Computed values

r2SCAN+rVV10 gives the reaction O-H* + Hf(MeCp)2Me2 → O-Hf(MeCp)2Me* + CH4 (Hf(MeCp)2Me2 = dimethylbis(methylcyclopentadienyl)hafnium) at a full inhibitor layer of acetylacetone (enol) (bound by Hacac + OH* → C5H7O2* + H2O; 3.3 per nm²) on amorphous HfO2 surface with an OH density of 6.7 nm⁻² (slab cell with a surface area of 1.19 nm²) (remark: not checked against measurements; from a constrained structure, not a true saddle; one patch of a glass that a learned potential made) a transition-state energy (relative to the separated reactants) of 2.95 eV, an activation barrier (from the adsorbed state) of 3.65 eV and a shift of the transition-state energy by the inhibitor (inhibited less uninhibited surface, each at its best site) of 3.46 eV.
optB88-vdW//r2SCAN+rVV10 predicts that the reaction Hf(NMe2)4 → Hf(NMe2)3* + NMe2* (Hf(NMe2)4 = tetrakis(dimethylamido)hafnium) at a full inhibitor layer of isopropanol (bound by iPrOH → C3H7O* + ½ H2; 3.4 per nm²), less one molecule per cell, on clean copper (111) surface (slab cell with a surface area of 1.48 nm²) (remark: not checked against measurements; an unconfirmed saddle; the inhibitors move aside, over an unknown barrier) has a transition-state energy (relative to the separated reactants) of 0.36 eV and an activation barrier (from the adsorbed state) of 1.49 eV.
HSE06-D3(BJ)//r2SCAN+rVV10 gives the reaction Ru(PhEt)* + H2 → RuH(PhEt·H)* on amorphous Si3N4 with 4.3 NH2 and 4.3 NH per nm², carrying the product of Ru(PhEt)(Et-chd) → Ru(PhEt)* + Et-chd (slab cell with a surface area of 1.16 nm²) (remark: not checked against measurements; a lower path may exist; a spin crossing wasn't calculated; its edge-sharing tetrahedra may be unusually reactive; one patch of a glass that a learned potential made; the precursor's own reaction is doubtful; the reference surface relaxed to a lower form; the slab has a lower form; the surface rearranged as it relaxed) a transition-state energy (relative to the separated reactants) of 0.26 eV and a largest barrier from a minimum on the path itself of 1.73 eV.
rev-vdW-DF2//r2SCAN+rVV10 gives the reaction [C4H9S]* + AlHMe2 → Me* + [C4H9S]AlHMe (AlHMe2 = hydridodimethylaluminium) at a full inhibitor layer of butanethiol (bound by BuSH → C4H9S* + ½ H2; 5.6 per nm²), less one molecule per cell, on clean (100) surface of TiN (slab cell with a surface area of 1.78 nm²) (remark: not checked against measurements; from a constrained structure, not a true saddle; other bonds change too; the products lie above the transition state; the reference layer relaxed to a lower form; the top may be a constrained point on the way into the layer) a transition-state energy (relative to the separated reactants) of 0.38 eV.
optB88-vdW//r2SCAN+rVV10 gives the reaction O-[C3H9Si]* + TiBr4 → O-TiBr3* + [C3H9Si]Br at a full inhibitor layer of (dimethylamino)trimethylsilane (bound by SiMe3(NMe2) + H* → SiC3H9* + C2H7N; 2.8 per nm²), less one molecule per cell, on amorphous SiO2 surface with an OH density of 4.1 nm⁻² (slab cell with a surface area of 1.45 nm²) (remark: not checked against measurements; one patch of a glass that a learned potential made; the slab has a lower form) a transition-state energy (relative to the separated reactants) of 1.42 eV, an activation barrier (from the adsorbed state) of 2.11 eV, a reaction energy (from the separated reactants to the adsorbed products) of 0.06 eV and a reaction energy (from the separated reactants to the separated products) of 0.28 eV.
rev-vdW-DF2//r2SCAN+rVV10 gives the reaction Ru(EtCp)2 → C14H17Ru* + H* (by C-H scission, and then H2O leaves to the gas; Ru(EtCp)2 = bis(ethylcyclopentadienyl)ruthenium) at a full inhibitor layer of (dimethylamino)trimethylsilane (bound by SiMe3(NMe2) + H* → SiC3H9* + C2H7N; 2.8 per nm²), less one molecule per cell, on w-CoO(0001) with a bridging OH density of 5.7 × 10¹⁴ cm⁻² (Co native oxide model) (slab cell with a surface area of 1.40 nm²) (remark: not checked against measurements; this method nearly closes the oxide's gap) a transition-state energy (relative to the separated reactants) of 0.05 eV, an activation barrier (from the adsorbed state) of 0.88 eV, a shift of the transition-state energy by the inhibitor (inhibited less uninhibited surface, each at its best site) of -0.16 eV, a reaction energy (from the separated reactants to the adsorbed products) of -0.12 eV and a reaction energy (from the separated reactants to the separated products) of 0.36 eV.
r2SCAN+rVV10 gives the reaction HfCl4 → HfCl3* + Cl* at a full inhibitor layer of CF3C2H4SH (bound by CF3C2H4SH → C3H4SF3* + ½ H2; 6.1 per nm²) on clean tungsten (110) surface (slab cell with a surface area of 1.48 nm²) (remark: not checked against measurements; a higher saddle may lie on the way; an inhibitor lifts off the surface, over an unknown barrier; from a constrained structure, not a true saddle; includes a rearrangement of the surface; the inhibitors move aside, over an unknown barrier; the top may be a constrained point on the way into the layer) a transition-state energy (relative to the separated reactants) of 2.46 eV and a shift of the transition-state energy by the inhibitor (inhibited less uninhibited surface, each at its best site) of 5.48 eV.
r2SCAN+rVV10 predicts that the reaction Ru(EtCp)2 → C14H17Ru* + H* (by C-H scission; Ru(EtCp)2 = bis(ethylcyclopentadienyl)ruthenium) at a full inhibitor layer of phenylphosphonic acid (bound by PhPO3H2 → PC6H6O3* + ½ H2; 1.9 per nm²) on clean ruthenium (0001) surface (slab cell with a surface area of 1.57 nm²) (remark: not checked against measurements) has a transition-state energy (relative to the separated reactants) of 0.92 eV, an activation barrier (from the adsorbed state) of 2.17 eV, a shift of the transition-state energy by the inhibitor (inhibited less uninhibited surface, each at its best site) of 3.21 eV and a reaction energy (from the separated reactants to the adsorbed products) of 0.59 eV.
rev-vdW-DF2//r2SCAN+rVV10 gives the reaction MoO2Br* + H2 → MoHOBr(OH)* on MoO2Br2-reacted amorphous MoO3 (4.1 OH/nm², molybdenum native-oxide model), i.e. after O-H* + MoO2Br2 → O-MoO2Br* + HBr (slab cell with a surface area of 1.46 nm²) (remark: not checked against measurements; from a constrained structure, not a true saddle; one patch of a glass that a learned potential made; the precursor's own reaction is doubtful; the reference surface relaxed to a lower form) a transition-state energy (relative to the separated reactants) of 1.79 eV.
rev-vdW-DF2//r2SCAN+rVV10 gives the reaction [C8H18O3P]* + MoO2Cl2 → Cl* + [C8H18O3P]MoO2Cl* at a full inhibitor layer of octylphosphonic acid (bound by OctPO3H2 → PC8H18O3* + ½ H2; 5.9 per nm²) on clean molybdenum (110) surface (slab cell with a surface area of 1.54 nm²) (remark: not checked against measurements; a structure isn't fully relaxed; from a constrained structure, not a true saddle; its electronic state is in doubt) a transition-state energy (relative to the separated reactants) of 4.34 eV and an activation barrier (from the adsorbed state) of 4.86 eV.
r2SCAN+rVV10 predicts that the reaction Ru(tmm)(CO)3 → Ru(tmm)(CO)2* + CO (Ru(tmm)(CO)3 = tricarbonyl(trimethylenemethane)ruthenium) on clean a-Al2O3 surface (slab cell with a surface area of 1.11 nm²) (remark: this method missed its lab check on barriers; one patch of a glass that a learned potential made) has a transition-state energy (relative to the separated reactants) of 0.02 eV.
rev-vdW-DF2//r2SCAN+rVV10 predicts that the reaction Ru(C5H5)* + H2 → RuH* + CpH on a-Ta2O5, 4.7 OH·nm⁻², with O-Ru(C5H5)* from ruthenocene (O-H* + RuCp2 → O-Ru(C5H5)* + CpH) (slab cell with a surface area of 1.27 nm²) (remark: not checked against measurements; from a constrained structure, not a true saddle; one patch of a glass that a learned potential made; the reference surface relaxed to a lower form; the slab has a lower form) has a transition-state energy (relative to the separated reactants) of 0.36 eV.
optB88-vdW//r2SCAN+rVV10 gives the reaction Ru(EtCp)2 → Ru(EtCp)* + EtCp* (Ru(EtCp)2 = bis(ethylcyclopentadienyl)ruthenium) at a full inhibitor layer of butanethiol (bound by BuSH → C4H9S* + ½ H2; 7.0 per nm²), less one molecule per cell, on clean rhodium (111) surface (slab cell with a surface area of 0.99 nm²) (remark: not checked against measurements; a surface atom is drawn up, over an unknown barrier; from a constrained structure, not a true saddle; its electronic state is in doubt; r2SCAN+rVV10's magnetism here may be an artefact; the reference layer relaxed to a lower form) a transition-state energy (relative to the separated reactants) of 4.51 eV, an activation barrier (from the adsorbed state) of 5.43 eV and a shift of the transition-state energy by the inhibitor (inhibited less uninhibited surface, each at its best site) of 6.64 eV.
optB88-vdW//r2SCAN+rVV10 gives the reaction O-H* + MoO2Cl2 → O-MoO2Cl* + HCl at a full inhibitor layer of butanethiol (bound by BuSH + OH* → C4H9S* + H2O; 3.0 per nm²) on hydroxylated monoclinic ZrO2(-111), with 4.5 bridging OH per nm² (1.33 nm² cell) (remark: not checked against measurements; from a constrained structure, not a true saddle; the products lie above the transition state) a transition-state energy (relative to the separated reactants) of -0.90 eV and a shift of the transition-state energy by the inhibitor (inhibited less uninhibited surface, each at its best site) of 0.97 eV.
rev-vdW-DF2//r2SCAN+rVV10 gives the reaction Hf(NMe2)4 → Hf(NMe2)3* + NMe2* (Hf(NMe2)4 = tetrakis(dimethylamido)hafnium) at a full inhibitor layer of 3-hexyne (bound by hexyne → C6H9* + ½ H2; 3.2 per nm²), less one molecule per cell, on bare cubic TaN(100), distorted (1.54 nm² cell) (remark: not checked against measurements; from a constrained structure, not a true saddle; its electronic state is in doubt; the ideal slab's distortion is peculiar to this cell) a transition-state energy (relative to the separated reactants) of 0.69 eV, an activation barrier (from the adsorbed state) of 1.57 eV and a shift of the transition-state energy by the inhibitor (inhibited less uninhibited surface, each at its best site) of 3.18 eV.